the gas-phase reaction Cu(hfac)(NCMe) → Cu(hfac) + MeCN (NCMe: acetonitrile, hfac: hexafluoroacetylacetonato) was studied in a collision-limit estimate on ωB97M-V//PBE0-D3(BJ) (remark: not checked against measurements), where its log10(k∞,max/s⁻¹) at 200 °C equals 3.1, its log10(k∞,max/s⁻¹) at 300 °C equals 5.5 and its log10(k∞,max/s⁻¹) at 400 °C equals 7.3.

the gas-phase reaction HfMe(OMe)3 → Hf(OMe)3 + Me was studied in a collision-limit estimate on r2SCAN-D4//PBE0-D3(BJ) (remark: not checked against measurements), where its log10(k∞,max/s⁻¹) at 200 °C equals -14.2, its log10(k∞,max/s⁻¹) at 300 °C equals -8.4 and its log10(k∞,max/s⁻¹) at 400 °C equals -4.4.

Within a collision-limit estimate on CCSD(T)//PBE0-D3(BJ), the gas-phase reaction [Al(SiH3)3]2 → 2 Al(SiH3)3 (remark: not checked against measurements) is found to have a log10(k∞,max/s⁻¹) at 200 °C of 8.6, a log10(k∞,max/s⁻¹) at 300 °C of 10.5 and a log10(k∞,max/s⁻¹) at 400 °C of 11.8.

Within a collision-limit estimate on r2SCAN-D4//PBE0-D3(BJ), the gas-phase reaction [Sc(SiH3)3]2 → 2 Sc(SiH3)3 (remark: not checked against measurements) is found to have a log10(k∞,max/s⁻¹) at 200 °C of -18.2, a log10(k∞,max/s⁻¹) at 300 °C of -11.2 and a log10(k∞,max/s⁻¹) at 400 °C of -6.4.

the gas-phase reaction MoCl5(PH3) → MoCl5 + PH3 was studied in a collision-limit estimate on CCSD(T)//PBE0-D3(BJ) (remark: not checked against measurements), where its log10(k∞,max/s⁻¹) at 200 °C equals 10.5, its log10(k∞,max/s⁻¹) at 300 °C equals 11.7 and its log10(k∞,max/s⁻¹) at 400 °C equals 12.6.